Calculated properties

| formula | symmetry | case | functional | surface energy per unit area [J m-2] | observed |
|---|---|---|---|---|---|
| BaSe3 | P-421m | (001) surface, ending in 2 Se over Se | r2SCAN+rVV10 | 0.60 | - |
| Ga2VMoO6 (001) surface | C2/c | 3 O termination above Ga | r2SCAN+U | 1.26 | - |
| 2H-MoSe2 (0001) surface | P63/mmc | Se termination above Mo | r2SCAN+rVV10 | 0.19 | - |
| ZnMo2O4 (110) surface | Fd-3m | a half-occupied layer of MoO2 termination above ZnMoO2, MoO2 and ZnMoO2 | r2SCAN+U | 1.94 | - |
| LiNiH3 | Pm-3m | (111) surface, ending in half a plane of Ni over LiH3 | r²SCAN | 1.31 | - |
| Mn3InC (110) surface | Pm-3m | a half-occupied layer of Mn termination above MnInC | r²SCAN | 1.67 | - |
| PBr7 | Pnma | (111) surface, ending in Br over Br and 2 Br | r2SCAN+rVV10 | 0.17 | - |
| BaGe5 (001) surface | Imma | Ba termination above 2 Ge | r²SCAN | 0.44 | - |
| Sn2GeF8 (20-1) surface | C2/m | F termination above F and 2 F | r2SCAN+rVV10 | 0.22 | - |
| columbite-type NiV2O6 | Pbcn | (110) surface, ending in O over O and NiV | r2SCAN+U | 0.94 | - |
| B35 FeGe (0001) surface | - | a half-occupied layer of Ge termination above Fe3Ge | r²SCAN | 1.19 | - |
| BaCu4S3 (010) surface | Cmcm | Ba termination above 2 S | r²SCAN | 0.51 | - |
| CdSiN2 (110) surface | I-42d | N termination above CdSi | r²SCAN | 1.99 | - |
| orthorhombic perovskite LaYO3 (100) surface | - | 2 O termination above LaO | r²SCAN | 1.11 | - |
| FeCoSn4 (110) surface | I422 | a half-occupied layer of Sn termination above Sn and FeCo | r²SCAN | 0.66 | - |
| CuV2O6 (101) surface | P-1 | O termination above 2 O | r²SCAN | 0.46 | - |
| Mn3Sb4(N2H4)2(OH)2S8 | P-1 | (010) surface, ending in Mn over HS | r2SCAN+rVV10 | 0.55 | - |
| Mn3Al5 (114) surface | I4/mmm | Mn3Al5 termination above Mn3Al5 | r²SCAN | 1.32 | - |
| Ba3Ta2VO9 (01-12) surface | P-3m1 | a half-occupied layer of O termination above BaTaO | r2SCAN+U | 1.12 | - |
| Ge2Se3 (0001) surface | R-3m | Se termination above Ge | r2SCAN+rVV10 | 0.18 | - |
| MgCd4Se5 | R3m | (11-20) surface, ending in MgCd4Se5 over MgCd4Se5 | r2SCAN+rVV10 | 0.50 | - |
| Y3ScAg4 (100) surface | P4/mmm | a half-occupied layer of Ag termination above Y3Sc | r²SCAN | 1.32 | - |
| KMo2O2Cl7 | C2/c | (110) surface, ending in O (out of OCl) over Cl (out of OCl) and Mo | r2SCAN+U+rVV10 | 0.12 | - |
| FeN | F-43m | (110) surface, ending in FeN over FeN | r²SCAN | 1.72 | - |
| Ag2AuSiS4 (110) surface | I-42m | a half-occupied layer of Ag termination above S | r²SCAN | 0.34 | - |
| beta-Zr | Im-3m | (310) surface, ending in Zr over Zr | r²SCAN | 1.58 | Zr (α (hcp), P63/mmc): mean surface energy 1.9 J/m² |
| c-BN (110) surface | - | BN termination above BN | r²SCAN | 2.98 | - |
| LiMn2O4 | C2/m | (110) surface, ending in half a plane of Mn over Li | r2SCAN+U | 1.07 | - |
| Al2TeS2 | I41md | (100) surface, ending in Al over S and Al2Te2S2 | r2SCAN+rVV10 | 0.77 | - |
| NiMn4O8 (20-1) surface | C2/m | a half-occupied layer of Ni termination above 2 O | r2SCAN+U | 0.83 | - |
| TiFeSi (011) surface | Amm2 | Ti termination above Si | r²SCAN | 2.76 | - |
| rock-salt PbPo (110) surface | - | a half-occupied layer of PbPo termination above PbPo | r2SCAN+rVV10 | 0.42 | - |